Computed values

[HSE06] diamond (C), Si–S defect pair (Si_{C}–S_{C}), charge -1, spin 1/2, about Cs symmetry, nucleus: C with 3 C at 1.50 Å and 1 S at 1.97 Å, with the most spin: ¹³C Fermi contact term a = 207 MHz, axial component b of the carbon-13 hyperfine tensor (A∥ = a + 2b) = 40.2 MHz, spin-up minus spin-down electron count in the atom's Voronoi cell = 0.345 electrons, PAW-sphere s spin population of the atom = 0.034 electrons, p-orbital spin population in the atom's PAW sphere = 0.220 electrons
[r2SCAN] interstitial O near the interface of Al2O3 on Al0.25Ga0.75N(0001), 0.9 Å into the amorphous Al2O3 from interface 1, the Ga face, (0001), of Al0.25Ga0.75N against Al2O3, bonded to 3 Al at charge +1, bonded to 3 Al at charge -2, Fermi level at the VBM of Al0.25Ga0.75N, against O2 molecules (remark: one site in one model; not checked against measurements): E^f (q = -1) = 1.82 eV, E^f (q = -2) = 2.86 eV
[r2SCAN] additional B atom in a-WN, in one cell, at the most stable site, with nearby atoms N 1.45, N 1.47, N 1.48, W 2.50, W 2.69, W 2.82, W 2.92 Å away (remark: a most stable site has a host atom moved to another place, and a lower one may have been missed; a learned potential made the glass): Bader charge Q_B of boron = 2.20 e, approximate volume change per added B atom = 0.1 Å^3, maximum host-atom displacement d_max (found for tungsten) = 2.17 Å
[ωB97M-V/SMD//B3LYP-D4] the transition state in the aqueous cleavage of the Si-H bond of Si(GeH3)3-H (a cluster model of SiGe) by water (helped by H3PO4), 3 further explicit waters, etchant at 1 mol/L, direct path with no adduct; at this point: Si-O forms, Si-H breaks and 4 H transfers: Wiberg bond order between the central Si and the leaving H = 0.40, intrinsic atomic orbital (IAO) charge on the Si center = 0.35 e, intrinsic atomic orbital (IAO) charge of the departing hydrogen = -0.22 e, WBI of the forming Si–O bond = 0.33
[r2SCAN] cubic NiSi2 [Fm-3m], substitutional Be impurity at the Si site (remark: not checked against measurements): heat of solution of beryllium (references: bulk Be and bulk Si) = -0.78 eV
[r2SCAN] cubic Cu [Fm-3m], Co_Cu–Cl_Cu defect pair, 108-site supercell, pair separation 3.60 Å, lattice-site separation 3.57 Å, 4 common host neighbors (remark: a lower filling of the d orbitals may be missing): atomic magnetic moment of cobalt = 1.88 Bohr magnetons, atomic magnetic moment of chlorine = 0.00 Bohr magnetons
[r2SCAN on r2SCAN+rVV10 geometries] clean α-Al2O3(1-102) surface, reacted HBr (split into Br (on Al) and H (on O)), adsorption density 0.82 nm⁻² (remark: other products may be lower): adsorbate-induced vacuum level shift relative to the adsorbate-free surface = 0.54 eV
[r2SCAN] chlorine-modified silicon (100) (starting surface: clean, p(2×2) asymmetric dimers, amount added: 8.5 atoms/nm²), recoil ejection of Cl from the surface, chlorine at the very top of the slab, attached through 1 Cl–Si bond, recoiling perpendicularly outward, 0 K, 1.18 nm² cell (remark: this method missed its lab check on differences between elements' cohesive energies): vertical dissociation energy for removing a neutral chlorine atom at fixed geometry = 4.36 eV
[r2SCAN+rVV10] α-cristobalite SiO2(101) with 4.9 single silanols per nm², reaction Y-O-H* + ZrCl4 → Y-O-ZrCl3* + HCl (next cycle's ligand exchange; following O-H* + YCp3 → O-Y(C5H5)2* + CpH and then O-Y(C5H5)2* + H2O → O-Y(C5H5)(OH)* + CpH and then O-Y(C5H5)(OH)* + H2O → O-Y(OH)2* + CpH; the grafted Y is bonded to three O and one OH of the surface), 1.63 nm² cell (remark: not checked against measurements; a surface group had already gained or lost an atom, unlike in the equation; the starting fragment isn't quite the equation's): energy of the separated products relative to the separated reactants = -0.71 eV, reaction energy at the best site found, after byproduct desorption and relative to the separated reactants = -0.83 eV, reaction energy ΔE_r before product desorption, referenced to the separated reactants = -1.35 eV, desorption energy of the gaseous byproduct = 0.64 eV
[TASK on r2SCAN+rVV10 geometries] short-circuited W(110)/Pca2_1-HfO2(001)/W(110) heterostructure, 8 cation planes thick, bcc W strained to fit the film, abrupt single-domain model, polarization counted from cubic fluorite, with 1/2 O added and 1/2 H added for each outermost cation at its top interface (remark: not checked against measurements): average electron barrier of the two contacts, poled up minus poled down = -0.32 eV
[PBEsol ΔSCF on r2SCAN geometries] m-HfO2, Ti–C defect pair (Ti_{Hf}–C_{O}), charge +2, on the O site with 3 Hf at 2.04 to 2.14 Å, atom: C with 2 O at 1.48 to 1.50 Å, 1 Ti at 1.98 Å and 2 Hf at 2.40 to 2.76 Å, part of the defect (remark: such values missed their lab check): C 1s core-level binding energy shift relative to interstitial C in charge state +4 = -5.82 eV
[optB88-vdW//rev-vdW-DF2] the reaction SiH3CH3* → CH3* + SiH3* on Ni/Si-terminated NiSi(111) precovered with 1.9 dmap per nm², 1.54 nm² cell, dmap: 1-dimethylamino-2-propoxide (remark: not checked against measurements; an adsorbed state may be short-lived; the layer has a lower arrangement that the search missed): reaction energy with each species adsorbed separately = -1.13 eV
[ωB97M-V/SMD//B3LYP-D4] aqueous cleavage of the Ge-Ge bond of Ge(OGeH3)3-GeH3 (a cluster model of germanium under its native oxide) by F⁻, microsolvated by 3 extra waters, 1 mol/L etchant, associative route (remark: this method missed its lab check; the vibrations don't confirm a saddle): electronic energy of TS3 (Ge–O bond formation) relative to separated reactants = 60.5 kJ mol⁻¹
[r2SCAN] zinc-blende InP [F-43m], B on In's site next to interstitial H, charge +1, C3v symmetry, local vibrational mode: the 2nd highest of 10, 2-fold degenerate: ¹¹B→¹⁰B isotope shift of the harmonic frequency for the defect's B atom = 25.7 cm⁻¹
[ωB97X-D3(BJ)] AlHF2···SiF(CH3)3 product complex formed by gas-phase ligand exchange between AlF3 and SiH(CH3)3, total electron spin 0: entropy with respect to the infinitely separated reactants (298 K, 1 bar) = -141.8 J/(mol K), overall charge on the first reactant's atoms by Hirshfeld (stockholder) partitioning = -0.21 e
[B2GP-PLYP-D3(BJ)//ωB97X-D3(BJ)] gaseous MnCp(CO)(N2)⁺, sextet, cation of: carbonyl(cyclopentadienyl)(dinitrogen)manganese (remark: a ground state's spin is unsure): E_el(quartet) − E_el(sextet) = 0.32 eV